DFT results

Q: What does HSE06 give for In substituting for Cu in Cu2ZnSnSe4 in I-42m (1 in 10) (remark: doubtful)?
A: The computed widest DOS gap near the Fermi level EF is 0.351 eV.
Experimentally, undoped Cu2ZnSnSe4 (I-4) has a band gap of 1.04 eV.

Task: estimate the PBEsol result for Mo substituting for Mg in post-perovskite MgGeO3 in Cmcm (1 in 6) (remark: doubtful: the moment doesn't fit the electron count, so bands are partly filled on this k-mesh).
Answer: cell spin magnetic moment 2.375 μB and maximum local spin moment 1.461 μB

Q: What does r2SCAN give for the (10-10) surface of NiPbF6 in R-3 (4.5 Å film)?
A: The maximum local spin moment is 1.734 μB.

Q: What does r2SCAN-L give for SrTiSb2 in #166?
A: The density of states within about 0.2 eV of the Fermi energy is 0.350 states/eV per atom and the mean Fermi speed is 3.793 10⁵ m/s.

Task: estimate the HSEsol result for a two-dimensional crystal of NbFeS5 in #11 (2-layer).
Answer: computed bandgap 0.0 eV

Task: estimate the r2SCAN result for substitutional ruthenium on the copper site in stannite-type Cu2ZnSnS4 (site fraction 1/8).
Answer: cell spin magnetic moment 3 μB and maximum local spin moment 1.832 μB

Q: What does PBEsol give for a neutral niobium vacancy defect (next to 4 C and 2 N) in Ti2Nb2CN3 in #99 (vs. pure elements, 32 atoms/cell)?
A: The defect formation energy is 3.8 eV.

Q: What does r2SCAN give for the (11-20) surface of Ta2CN in P3m1 (8.1 Å film)?
A: The density of states within about 0.2 eV of the Fermi energy is 0.329 states/eV per atom.

Q: What does PBEsol give for a neutral titanium-on-zirconium antisite defect in HfZr2Ti2N5 in #71 (vs. pure elements, 50 atoms/cell)?
A: The defect formation energy is 0.1 eV.

Q: What does HSE06 give for Nb6PtAg in #200?
A: The density of states within about 0.4 eV of the Fermi energy is 0.840 states/eV per atom.

Q: What does r2SCAN give for substitutional iron on the germanium site in C11b MoGe2 (site fraction 1/18)?
A: The unit-cell parameter a is 3.310 angstrom, the cell parameter along the c axis is 8.223 angstrom, the average nearest-neighbor distance at the 10-coordinate dopant site is 2.703 angstrom and the change in average atomic volume is -0.182 %.

Q: What does PBEsol give for Sb substituting for Zn (site 2 of 2) in Zn3Ta2O8 in C2/c (1 in 6) (remark: doubtful: two programs disagree under PBEsol)?
A: The ΔE_sub is 3.1 eV.

Task: estimate the PBEsol result for substitutional bromine on the sulfur site (site 3 of 3) in Cd6S5Se in #10 (site fraction 1/10).
Answer: density of states within about 0.4 eV of the Fermi energy 0.076 states/eV per atom

Task: estimate the HSE06 result for CdSnPAs in #24.
Answer: computed bandgap 0.7 eV

Task: estimate the HISS+SOC result for a neutral oxygen interstitial defect in ordered WS1.5Se0.5 in #44 (calculated in a cell of 24 atoms).
Answer: computed widest DOS gap near the Fermi level EF 0.782 eV and computed E_gap (HOMO-LUMO) 0.782 eV

Q: What does optPBE-vdW give for the Pb2Sn2S3Te (1 0 0) surface in #2 (20.7 Å thick film) (remark: doubtful: the cells may differ in a second way, such as a distortion that only some of them made, so their differences needn't come from the stated change)?
A: The E_vac − E_VBM is 4.7 eV.

Task: estimate the rMS-RPBEl result for the Mn2Ga2Si (0001) surface in #164 (10.0 Å thick film) (remark: doubtful: it includes the strain energy of another functional's geometry).
Answer: surface energy σ 1.5 J/m²

Q: What does optB88-vdW give for Zr substituting for La (4-fold site) in La5Ru2Sn in Fmmm (1 in 20) (remark: doubtful: it includes the strain energy of another functional's geometry)?
A: The ΔE_sub is 0.3 eV.

Task: estimate the rVV10 result for a two-dimensional crystal of CuI in #164 (3-layer).
Answer: CBM depth below vacuum 3.4 eV
Measurements on CuI (F-43m) find an electron affinity of 3 eV.

Q: What does HSE06 give for the Sc5ZrAu4 (1 1 0) surface in #123 (9.3 Å thick film)?
A: The computed bandgap is 0.0 eV.

Task: estimate the PBEsol result for MgLa2Pd3As4 in #115.
Answer: density of states within about 0.4 eV of the Fermi energy 0.350 states/eV per atom

Q: What does HSE06 give for the CoGa2 (0 0 1) surface in #63 (22.4 Å thick film)?
A: The density of states within about 0.2 eV of the Fermi energy is 0.256 states/eV per atom.

Task: estimate the PBEsol result for AlZn7S5Te3 in #1 (dopant pair: middle).
Answer: computed widest DOS gap near the Fermi level EF 0.608 eV and computed E_gap (HOMO-LUMO) 0.000 eV

Task: estimate the PBEsol result for a neutral oxygen vacancy defect (site 3 of 4) in alpha-NbO2 (48-site supercell, μ_O at the O-rich limit).
Answer: defect formation energy 5.9 eV

Q: What does HISS give for the BaCaCdAs2 (1 0 0) surface in #36 (6.6 Å thick film)?
A: The computed bandgap is 1.1 eV.

Task: estimate the r2SCAN result for the SnBiSe3 (0 1 0) surface in #11 (4.0 Å thick film).
Answer: E_vac − E_VBM 4.7 eV

Task: estimate the HISS result for a neutral titanium-on-indium antisite defect in Y3In3TiS8 in #166 (calculated in a cell of 30 atoms) (remark: doubtful: the moment doesn't fit the electron count, so bands are partly filled on this k-mesh).
Answer: computed widest DOS gap near the Fermi level EF 0.805 eV, computed E_gap (HOMO-LUMO) 0.000 eV, cell spin magnetic moment 3.25 μB and maximum local spin moment 1.772 μB

Task: estimate the r2SCAN+rVV10 result for Zr4CoGa in #124.
Answer: density of states within about 0.4 eV of the Fermi energy 1.185 states/eV per atom

Q: What does HSE06 give for a (001) film of In6GaBi2 (about 8 Å thick (on the ordered crystal's own axes))?
A: The density of states within about 0.2 eV of the Fermi energy is 0.409 states/eV per atom.

Task: estimate the r2SCAN+SOC result for the (110) surface of MgZrPdAg in F-43m (18.6 Å film).
Answer: surface energy σ 1.3 J/m²

Q: What does LDA give for the BaAsF (0 0 1) surface in #63 (4.3 Å thick film)?
A: The computed bandgap is 0.0 eV.

Q: What does PET-OMat-S (machine-learned potential) give for CsVS2 in #15?
A: The bulk modulus K is 16 GPa.